Calculated properties

Compound  Symmetry  Case  Functional  Remark  Result
Sn₅Ge₁₁  P1  -  r²SCAN  -  D(E) averaged from about 0.4 eV below to about 0.4 eV above EF 0.069 states/eV per atom
Ga₂Rh₃Ca  P6/mmm  neutral V_Rh, 36-atom supercell, elemental reference states  HSE06  doubtful: it includes the strain energy of another functional's geometry  ΔEf 1.6 eV
MoW₃S₇Se  Pm  neutral W_S (site 5 of 7), cell size N_atoms = 24  r²SCAN  -  theoretical electronic gap between occupied and empty levels 0.093 eV
GaPt₃O₈  R3̄m  neutral Gaᵢ, 24-atom supercell, elemental reference states  r2SCAN+D3(BJ)  -  ΔEf -2.9 eV
CdZn3Se2Te2  Cm  (010) surface, 4.2 Å film  PBEsol  -  electron affinity (EA) 3.2 eV
Nb4Mo3Ru  Pmmm  -  r²SCAN  -  mean atomic volume 16 Å3/atom
SnGaY₂Ge  Cm  -  r²SCAN  -  mean atomic volume 24 Å3/atom
Al₄Pt₂Mn  R3̄m  -  MACE-MPA-0 (machine-learned potential)  -  mean atomic volume 15 Å3/atom
Li₆AsPS₂Se₆  Cm  -  PET-OMAD-S (machine-learned potential)  -  bulk modulus 29 GPa
CaIr2SiGe  P4/nmm  (100) surface, 4.1 Å film  HSE06  doubtful  workfunction 4.0 eV
Al₃RuNb₂  P6₃/mmc  -  HSE06  -  bulk modulus 182 GPa
Rb3OI  Pm-3m  S substituting for I, 1 in 8  PBEsol  -  energy of substitution 1.1 eV
CdPbAsP  Cc  (010) surface, 12.9 Å film  PBEsol  -  surface energy 0.5 J/m2
Sr2CuP2O8  C2/m  -  r²SCAN  not the ground state  largest on-site spin moment 0.700 μ_B
Bi₂Ba₄S  C2/m  neutral V_S, 28-atom supercell, elemental reference states  PBEsol  -  ΔEf 4.3 eV
W₂CaB₆  Immm  neutral Ca_W, cell size N_atoms = 27  r²SCAN  -  mean outward displacement of first-shell atoms from the defect site 0.029 Å; maximum host-atom displacement Δr_max 0.160 Å
Mg5Pt2  C2/c  (001) surface, 3.7 Å film  PBEsol  doubtful  D(E) averaged from about 0.2 eV below to about 0.2 eV above EF 0.471 states/eV per atom
PbAgSeF  P4/nmm  (1 0 0) surface, t_film = 12.3 Å  PBEsol  -  theoretical electronic band gap 1.1 eV
Pd₂ZrO₆  P3̄1m  Ir_Pd, substitution level 1/6  PBEsol  -  energy of substitution -0.6 eV
Ir₄Mo₁₁La  Immm  near pair  HSE12s  doubtful: the cell's symmetry or starting geometry may have kept it from a lower structure  D(E) averaged from about 0.4 eV below to about 0.4 eV above EF 0.930 states/eV per atom
Y5C  R-3m  neutral C vacancy, 24-atom cell, Y-rich  LDA  doubtful: it includes the strain energy of another functional's geometry  ΔEf 0.7 eV
PtY₃Mg₃Si₂  P6̄2m  -  PET-OMat-S (machine-learned potential)  -  minimum optical phonon frequency ω_min at the Γ point (imaginary modes negative) 101.5 cm⁻¹
BiSBr (bismuth sulfobromide)  P2₁/m  neutral V_Bi, cell size N_atoms = 24  r2SCAN+D4  -  net spin magnetic moment per cell 1 μ_B; largest on-site spin moment 0.293 μ_B
CuHf₄S₈  I4̄m2  neutral V_S (4-fold site), cell size N_atoms = 26  PBEsol  -  D(E) averaged from about 0.4 eV below to about 0.4 eV above EF 0.308 states/eV per atom